Calculated properties

Formula & Space group & System & Method & Remark & CBM depth below vacuum [eV] & experiment \\
\hline
B-type aluminum metaphosphate(011) & P2$_{1}$/c & AlO$_{3}$-terminated, with P beneath, from the bulk band edges & r2SCAN & - & 1.77 & - \\
rhombohedral ScY$_{2}$LaSe$_{6}$(01-12) & R3 & terminated by 2 Se, with La beneath, from the bulk band edges & HSE06 & - & 3.01 & - \\
tetragonal Ga$_{2}$TeSe$_{4}$(110) & I4/m & terminated by a half layer of Te, with Se beneath, from the bulk band edges & HSE06 & - & 3.48 & - \\
orthorhombic LiB$_{6}$C(011) & Amm2 & B-terminated, with 2 B and Li beneath, from the bulk band edges & r2SCAN & - & 4.32 & - \\
monoclinic Co$_{2}$Ca$_{3}$O$_{6}$(11-1) & C2/c & terminated by 2 Ca, with 2 O beneath, from the bulk band edges & r2SCAN+U & - & 2.26 & - \\
orthorhombic BaH$_{2}$TeO$_{2}$F$_{4}$(100) & Pmn2$_{1}$ & H-terminated, with OF beneath, from the bulk band edges & r2SCAN & - & 1.80 & - \\
anglesite (lead sulfate) & Pnma & (001) slab, terminated by 2 O, with S beneath, from the bulk band edges & HSE06 & - & 2.53 & - \\
monoclinic MgAlO$_{5}$P(100) & P2$_{1}$/c & Mg-terminated, with O beneath, from the bulk band edges & HSE06 & - & 2.64 & - \\
cubic ordered GaSb$_{0.75}$As$_{0.25}$(210) & P-43m & Ga-terminated, with 2 Sb beneath, from the bulk band edges & r2SCAN+rVV10 & - & 4.43 & - \\
monoclinic HfO2 & P21/c & (001) surface, ending in O over O and Hf, from the bulk band edges & r2SCAN & - & 3.06 & HfO2 (phase not stated): electron affinity 2.5 eV \\
double perovskite TaCrCa$_{2}$O$_{6}$(010) & - & terminated by 2 O, with Ca beneath, from the bulk band edges & r2SCAN+U & - & 3.03 & - \\
zircon-type NbBO$_{4}$(110) & - & terminated by 2 O, with NbB beneath, from the bulk band edges & HSE06 & - & 4.95 & - \\
rhombohedral strontium hexafluorogermanate(01-12) & R-3 & F-terminated, with 2 F beneath, from the bulk band edges & r2SCAN & - & 2.53 & - \\
trigonal CoZn$_{4}$O$_{5}$(10-10) & P3m1 & Zn$_{5}$O$_{5}$-terminated, with Zn$_{3}$Co$_{2}$O$_{5}$ beneath, from the bulk band edges & r2SCAN+U & - & 4.85 & - \\
monoclinic GaInAg$_{2}$Te$_{2}$Se$_{2}$(20-1) & C2 & AgGaSe$_{2}$-terminated, with AgInTe$_{2}$ beneath, from the bulk band edges & r2SCAN+rVV10 & - & 4.90 & - \\
triclinic IrP$_{3}$O$_{9}$(001) & P-1 & terminated by a half layer of Ir, with O beneath, from the bulk band edges & r2SCAN & - & 3.77 & - \\
NdNbO4 & C2/c & (11-1) surface, ending in O over Nd, from the bulk band edges & HSE06 & 4f levels left out & 1.02 & - \\
In2GeSe & I-42d & (001) surface, ending in half a plane of In over GeSe, from the bulk band edges & HSE06 & - & 4.35 & - \\
orthorhombic Bi$_{2}$La$_{4}$S$_{9}$(100) & Pnma & terminated by a half layer of S, with S, La, BiS, Bi, S, S, S, S, La, La, La, S, S, S, S, La, La, La, S, S, S, S, Bi, BiS, La, S, 2 S and S beneath, from the bulk band edges & HSE06 & - & 4.39 & - \\
rhombohedral strontium titanate(10-14) & R-3c & O-terminated, with SrTiO beneath, from the bulk band edges & r2SCAN & - & 4.12 & SrTiO3 (Pm-3m): electron affinity 3.9 eV \\
monoclinic GaP$_{2}$O$_{6}$F(110) & C2/c & O-terminated, with PO beneath, from the bulk band edges & HSE06 & - & 4.58 & - \\
monoclinic Al$_{4}$Sc$_{2}$Sr$_{6}$O$_{15}$(001) & C2 & terminated by a half layer of Sr, with O beneath, from the bulk band edges & HSE06 & - & -0.55 & - \\
triclinic MnCs$_{3}$O$_{3}$(001) & P-1 & O-terminated, with Cs beneath, from the bulk band edges & r2SCAN+U & The ionisation energy lies outside the usual range, so it may be wrong & -0.48 & - \\
MgInGaF6 & P312 & (11-20) surface, ending in F over F and F, from the bulk band edges & r2SCAN & - & 2.44 & - \\